Task: estimate the Boltzmann equation in r2SCAN, with Hg's mass set to 114.8 result for As1 Hg1 In1 Se1 [R3m] (temperature: 300, mass of: Hg, mass: 114.8).
Answer: mean width of the phonons, as a share of their frequency, at 300 K by the Boltzmann equation in r2SCAN, with one element's mass changed 5.10 %, share of the lattice thermal conductivity that is tunnelling between modes at 300 K by the Boltzmann equation in r2SCAN, with one element's mass changed 3.90 %, share of the heat-carrying phonons' scattering that is by four-phonon collisions at 300 K by the Boltzmann equation in r2SCAN, with one element's mass changed 39.2 % and free path beyond which half of the heat is carried at 300 K by the Boltzmann equation in r2SCAN, with one element's mass changed 17.3 nm

Q: What does Boltzmann equation in r2SCAN, with Ir's mass set to 55 give for MnIrO4 [I41md] (temperature: 300, mass of: Ir, mass: 55.0)?
A: The mean width of the phonons, as a share of their frequency, at 300 K by the Boltzmann equation in r2SCAN, with one element's mass changed is 0.50 %, the share of the lattice thermal conductivity that is tunnelling between modes at 300 K by the Boltzmann equation in r2SCAN, with one element's mass changed is 1.00 %, the share of the heat-carrying phonons' scattering that is by four-phonon collisions at 300 K by the Boltzmann equation in r2SCAN, with one element's mass changed is 2.0 % and the free path beyond which half of the heat is carried at 300 K by the Boltzmann equation in r2SCAN, with one element's mass changed is 113.8 nm.